First-principles data

| Formula | System | Theory | Remark | Result |
|---|---|---|---|---|
| reaction Co(iPr-dad)2* → Co(CH3CH(CH3)NCHCNCH(CH3)CH3)(iPr-dad)* + H* on Co/Si-terminated CoSi(100) precovered with 5.1 Cl per nm² | 1.56 nm² cell, iPr-dad: 1,4-diisopropyl-1,4-diazabutadiene | RPBE//rev-vdW-DF2 | the barrier may be far too high, as the path may not begin at the reactant's lowest pose; any barrier to entering the layer is left out | energy of the transition state relative to the gas-phase reactant 2.14 eV |
| step AlI* → Al* + I* on the Al/Co-terminated CoAl(110) surface with an O precoverage of 6.6 nm⁻² | A = 0.91 nm² | r2SCAN+rVV10//rev-vdW-DF2 | the same calculation in rev-vdW-DF2 missed its lab check on clean surfaces' barriers; the energy of spin polarization is rev-vdW-DF2's; any barrier to entering the layer is left out; the slab's lower magnetic state isn't used | energy of the transition state relative to the gas-phase reactant -3.43 eV |
| reaction Ni(CH2CHCH2)(Cp)* → Ni(CH2CHCH2)* + (Cp)* on Ni-terminated δ-Ni2Si(100) (axes b < a < c) precovered with 13.4 Si per nm² | A = 1.05 nm² | r2SCAN+rVV10//rev-vdW-DF2 | the same calculation in rev-vdW-DF2 missed its lab check on clean surfaces' barriers; DFT didn't follow the whole path | energy of the transition state relative to the gas-phase reactant -2.06 eV |
| SiH3N(CH3)2* → SiH2N(CH3)2* + H* on F-precovered, Si-terminated TaSi2(10-12) (15.7 F/nm²) | A = 1.53 nm² | RPBE//rev-vdW-DF2 | the layer has a lower arrangement that the search missed; the barrier may be too high, as the path starts above the reactants' lowest state; the surface itself rearranges; counts from the reactant's rearranged layer; the top may be too high, as its layer is in a higher form than the reactant's; the search may have missed a lower arrangement of the layer; may include a further rebuilding of the surface; any barrier to entering the layer is left out | energy of the transition state relative to the gas-phase reactant 1.42 eV |
| surface reaction CH4* → CH3* + H* over Al-terminated Al3Ti(110) with a preadsorbed CH3 density of 8.6 per nm² | A = 1.4 nm² | RPBE//rev-vdW-DF2 | the layer has a lower arrangement that the search missed; the surface itself rearranges; counts from the reactant's rearranged layer; the top may be too high, as its layer is in a higher form than the reactant's; the layer is metastable | energy of the transition state relative to the gas-phase reactant 3.61 eV; energy of the transition state less that on the clean surface, both relative to the gas 1.72 eV |
| O2* dissociation to 2 O* on Rh(111) + 2.5 Me-amd/nm² | 1.57 nm² cell, Me-amd: N,N'-dimethylacetamidinate | RPBE//rev-vdW-DF2 | any barrier to entering the layer is left out | energy of the transition state relative to the gas-phase reactant -0.96 eV |
| MoO2Br2* → MoOBr2* + O* on Si-terminated tetragonal MoSi2(112) with 16.9 preadsorbed Si atoms/nm² | A = 1.24 nm² | r2SCAN+rVV10//rev-vdW-DF2 | the same calculation in rev-vdW-DF2 missed its lab check on clean surfaces' barriers; the layer has a lower arrangement that the search missed; the barrier may be too high, as the path starts above the reactants' lowest state; the surface itself rearranges; counts from the reactant's rearranged layer; the top may be too high, as its layer is in a higher form than the reactant's | energy of the transition state relative to the gas-phase reactant -2.36 eV; energy of the transition state less that on the clean surface, both relative to the gas 0.96 eV |
| Ti(CH3)Cl3* splitting into TiCl3* and CH3* on the (111) facet of C54-TiSi2, Si-terminated, with 5.9 I per nm² preadsorbed | A = 1.36 nm² | r2SCAN+rVV10//rev-vdW-DF2 | the same calculation in rev-vdW-DF2 missed its lab check on clean surfaces' barriers; the layer has a lower arrangement that the search missed; any barrier to entering the layer is left out; only an estimate, as no saddle converged | energy of the transition state relative to the gas-phase reactant 0.02 eV |
| surface reaction CH3CH2I_ads → C2H5_ads + I_ads on Ir(111) with 7.8 × 10¹⁴ cm⁻² of preadsorbed CO | A = 1.03 nm² | RPBE//rev-vdW-DF2 | the barrier may be too high, as the path starts above the reactants' lowest state; the layer rearranges into a higher form than its reference, and a lower one may exist; any barrier to entering the layer is left out; further bonds break past the saddle | energy of the transition state relative to the gas-phase reactant 2.02 eV |
| the reaction NH3* → NH2* + H* on Mo(321) precovered with 3.0 (CH3)3CN per nm² | 1.67 nm² cell | rev-vdW-DF2 | this method missed its lab check on clean surfaces' barriers; the layer has a lower arrangement that the search missed; counts from the reactant's rearranged layer; the top may be too high, as its layer is in a higher form than the reactant's; the search may have missed a lower arrangement of the layer; any barrier to entering the layer is left out | energy of the transition state relative to the gas-phase reactant -0.28 eV |
| RuCl2(CO)3* → RuCl2(CO)2* + CO* on Ru(0001) precovered with 15.7 Zn atoms/nm² | A = 1.02 nm² | r2SCAN+rVV10//rev-vdW-DF2 | the same calculation in rev-vdW-DF2 missed its lab check on clean surfaces' barriers | energy of the transition state relative to the gas-phase reactant -1.58 eV; energy of the transition state less that on the clean surface, both relative to the gas 3.65 eV |
| reaction TiI4* → TiI3* + I* on Al-terminated γ-TiAl(110) precovered with 3.7 CH3CH(CH2)CH3 per nm² | A = 1.37 nm² | rev-vdW-DF2 | this method missed its lab check on clean surfaces' barriers; the surface itself rearranges; the layer rearranges into a higher form than its reference, and a lower one may exist; may include a further rebuilding of the surface; DFT didn't follow the whole path | energy of the transition state relative to the gas-phase reactant 0.60 eV |
| reaction AlCl* → Al* + Cl* on Al/Rh-terminated RhAl(110) precovered with 4.9 AlCl per nm² | A = 1.01 nm² | RPBE//rev-vdW-DF2 | the barrier may be too high, as the path starts above the reactants' lowest state; any barrier to entering the layer is left out | energy of the transition state relative to the gas-phase reactant -0.34 eV |
| the reaction SiCl4* → SiCl3* + Cl* on Si-terminated Mo3Si(110) precovered with 3.7 N(CH3)2 per nm² | 1.35 nm² cell | RPBE//rev-vdW-DF2 | the search may have missed a lower arrangement of the layer; DFT didn't follow the whole path | energy of the transition state relative to the gas-phase reactant 2.76 eV |
| reaction Al(CH3)2Cl* → Al(CH3)Cl* + CH3* on Al/Ni-terminated NiAl(110) precovered with 2.4 acac per nm² | 1.64 nm² cell, acac: acetylacetonate | RPBE//rev-vdW-DF2 | the saddle has no imaginary mode on a rigid slab | energy of the transition state relative to the gas-phase reactant 1.27 eV |
| Cl loss from adsorbed AlCl3 to give AlCl2* and Cl* on Al/Sc-terminated Al3Sc(111) with 16.4 atoms/nm² of predeposited Al | A = 1.16 nm² | rev-vdW-DF2 | this method missed its lab check on clean surfaces' barriers; the surface itself rearranges; further bonds break past the saddle | energy of the transition state relative to the gas-phase reactant -1.34 eV; energy of the transition state less that on the clean surface, both relative to the gas 0.38 eV |
| SiH3–Cl bond-breaking step SiH3Cl* → SiH3* + Cl* on Si-terminated NbSi2(10-12) with 7.8 CH3O nm⁻² preadsorbed | A = 1.53 nm² | r2SCAN+rVV10//rev-vdW-DF2 | the same calculation in rev-vdW-DF2 missed its lab check on clean surfaces' barriers; the saddle has no imaginary mode on a rigid slab; the surface itself rearranges; the layer rearranges into a higher form than its reference, and a lower one may exist; the barrier may be too low, as DFT didn't follow the whole path | energy of the transition state relative to the gas-phase reactant 1.63 eV |
| reaction Si2H6* → 2 SiH3* on Ni/Si-terminated NiSi(010) (axes b < a < c) | - | rev-vdW-DF2 | this method missed its lab check | energy of the transition state relative to the gas-phase reactant -1.14 eV |
| the reaction Co(CO)3(NO)* → Co(CO)2(NO)* + CO* on Si-terminated CoSi2(111) precovered with 8.1 H per nm² | 1.12 nm² cell | RPBE//rev-vdW-DF2 | counts from the reactant's rearranged layer; the top may be too high, as its layer is in a higher form than the reactant's; any barrier to entering the layer is left out | energy of the transition state relative to the gas-phase reactant 1.41 eV |